Computed values

| Compound | Space group | Method | Calculated band gap [eV] |
|---|---|---|---|
| Cd4RbP2As | R-3m, No. 166 | r²SCAN+rVV10 | 0.23 |